With DFT-r2SCAN, we obtain for Fe_Ni (site 3 of 4) in Ni8Y3Ca (space group Cm) (substitution level 1/24) a ΔE_sub of 0.65 eV.

Calculations on Fe substituting for Cr in MoCr4Pt (space group F-43m) (1 in 16) with MACE-MPA-0 (machine-learned potential) yield a ΔE_sub of 0.21 eV.

Calculations on Al substituting for Fe in Cu3FeSe4 (space group P-43m) (1 in 4) with PET-OMat-S (machine-learned potential) yield a ΔE_sub of -1.09 eV.

With DFT-PBEsol, we obtain for Cl substituting for S (site 2 of 3) in Cd6S5Se (space group P1) (1 in 15) (remark: doubtful) a ΔE_sub of 0.47 eV.